Calculated properties

[r2SCAN] NiCu8Ga6 (R-3, rhombohedral): ΔEf = -0.08 eV atom⁻¹
[r2SCAN] CdSbSe2I (C2/m): ΔEf = -0.55 eV atom⁻¹
[r2SCAN] Hf2VTe6 (C2/m, monoclinic), 2D form, 1 layer thick (remark: doubtful: it includes the strain energy of another functional's geometry): ΔEf = -0.77 eV atom⁻¹
[r2SCAN+D3(BJ)-ATM] BaPdAgZn (R3m): ΔEf = -0.40 eV atom⁻¹
[OFR2] InAgCu6Ni4Sn4 (C2/m, monoclinic) (remark: doubtful: it includes the strain energy of another functional's geometry): ΔEf = 0.00 eV atom⁻¹
[HSE06] Cs4Se2Te3S (P1): ΔEf = -0.84 eV atom⁻¹
[PBEsol] Mn2Cr6Co (Immm, orthorhombic): ΔEf = 0.08 eV atom⁻¹
[SevenNet-l3i5 (machine-learned potential)] Sc8Ir2CuAu3In2 (Pm, monoclinic): ΔEf = -0.71 eV atom⁻¹
[PET-OMat-S (machine-learned potential)] CaNi4Sn6 (I-42m): ΔEf = -0.28 eV atom⁻¹
[HSE06] SnO2 (P63/mmc): ΔEf = -1.30 eV atom⁻¹; vs measured: SnO2 (tetragonal, P42/mnm): formation enthalpy = -580.7 kJ/mol (298 K)
[r2SCAN] ordered La2YSb0.5P1.5 (Amm2, orthorhombic): ΔEf = -1.36 eV atom⁻¹
[HSE06] SrRhAs (P213, cubic) (remark: doubtful: it includes the strain energy of another functional's geometry): ΔEf = -1.04 eV atom⁻¹
[mBEEF] Y2Pt6Si (R-3m) (remark: doubtful: it includes the strain energy of another functional's geometry): ΔEf = -1.19 eV atom⁻¹
[PBEsol] PbGe3STe3 (Cm, monoclinic): ΔEf = -0.17 eV atom⁻¹
[mBEEF] Rb2AuCl (R-3m, rhombohedral) (remark: doubtful: it includes the strain energy of another functional's geometry): ΔEf = -1.31 eV atom⁻¹
[PET-OMAD-S (machine-learned potential)] ordered GaAs0.5Sb0.5 (P21, monoclinic): ΔEf = -0.01 eV atom⁻¹